Computed values

- Cl_i defect in amorphous In-Ga oxide, cation ratio In:Ga = 2:1, site-averaged: r2SCAN + transition-state theory (remark: a learned potential made the glass; not checked against measurements; a lower hop is often missed; one hop doesn't show how mobile it is) log10 of the lowest-barrier hop rate per second, charge -1, Cl moving to another site, at 100 °C -5.3, log10 of the lowest-barrier hop rate per second, charge -1, Cl moving to another site, at 250 °C -0.1, log10 of the lowest-barrier hop rate per second, charge -1, Cl moving to another site, at 400 °C 2.7
- the aqueous cleavage of the Al-N bond of AlCl2(H2O)-NHAl(OH)2(H2O) (a cluster model of AlN) by HF2⁻, 3 further explicit waters, etchant at 1 mol/L, a path on which the metal first binds the new group: ωB97M-V/C-PCM//B3LYP-D4 (remark: this method missed its lab check; the change with temperature is unreliable; the metal has fewer neighbors than in many solids, so may react far more easily than its film; the metal may hold too few waters; ωB97M-V's barriers on metals are below measured ones; forms with a further bridge, which can be much lower, were left out) decadic logarithm of the Eyring–Polanyi rate per bond in s⁻¹ at 80 °C with etchant at 1 mol dm⁻³ 7.5